Compound & Space group & Case & Functional & Remark & Result \\
\hline
In3Ga2AlN6 & Cm & - & LDA & - & reciprocal of the direction-averaged inverse hole effective mass 0.267 mₑ \\
AgPO3 & Fd-3m, #227 & - & PW91 & doubtful & reciprocal of the direction-averaged inverse hole effective mass 1.642 mₑ \\
w-BN & P63mc & +2.4% uniaxial strain along [1-100], other dimensions held & LDA & - & reciprocal of the direction-averaged inverse hole effective mass 0.697 mₑ; strain-induced change in total energy 9.965 meV atom⁻¹; uniaxial tensile stress (negative in compression) 22.28 GPa \\
Sb2Se3 & Pnma, #62 & +2% (100) biaxial strain & PBEsol+D3(BJ) & - & reciprocal of the direction-averaged inverse hole effective mass 0.469 mₑ \\
Sn3Si2 & Cm & - & r²SCAN & - & reciprocal of the direction-averaged inverse hole effective mass 0.073 mₑ \\
KCO2 & Pbam, #55 & applied [010]–[001] shear of +3% & revPBE & doubtful & reciprocal of the direction-averaged inverse hole effective mass 3.237 mₑ \\
GeSi4C5 & I-4, #82 & uniaxial strain ∥ [110]: -3%, transverse dimensions constant & GFN1-xTB (tight binding) & - & reciprocal of the direction-averaged inverse hole effective mass 0.733 mₑ; strain-induced change in total energy 12.31 meV atom⁻¹; uniaxial tensile stress (negative in compression) -11.69 GPa \\
Al6AsP2Sb3 & Cm, #8 & - & GGA-PBE & - & reciprocal of the direction-averaged inverse hole effective mass 0.212 mₑ \\
InGaSSe & - & 2D sheet, strained -1% along both in-plane axes & GLLB-SC & - & reciprocal of the direction-averaged inverse hole effective mass 3.105 mₑ \\
SiGe2N4 & P2_1/m, #11 & (010)-plane biaxial strain: +3%, cell clamped out of plane & LDA & doubtful & reciprocal of the direction-averaged inverse hole effective mass 6.454 mₑ \\
K2AgFeF6 & Fm-3m, #225 & - & GGA-PBE & not the ground state; doubtful & reciprocal of the direction-averaged inverse hole effective mass 1.171 mₑ \\
β-TaNO & - & uniaxial [100] strain of +1.5% & LDA & doubtful & reciprocal of the direction-averaged inverse hole effective mass 1.163 mₑ \\
InGaAl2P4 & Pm, #6 & uniaxial strain ∥ [010]: +1.5%, transverse dimensions constant & GGA-PBEsol & - & reciprocal of the direction-averaged inverse hole effective mass 0.372 mₑ; strain-induced change in total energy 2.019 meV atom⁻¹; uniaxial tensile stress (negative in compression) 2.059 GPa \\
CdZn5S6 & P3m1, #156 & +2% (0001) biaxial strain & PBEsol+D3 & - & reciprocal of the direction-averaged inverse hole effective mass 0.540 mₑ \\
In2GaAl3N6 & P3m1, #156 & pressurized to 10 GPa & PBEsol+D3(BJ) & - & reciprocal of the direction-averaged inverse hole effective mass 0.549 mₑ \\
Pb2GaNbO6 & P4/mmm & +1% biaxial strain in the (100) plane, other dimensions held & GGA-PBE & - & reciprocal of the direction-averaged inverse hole effective mass 0.491 mₑ \\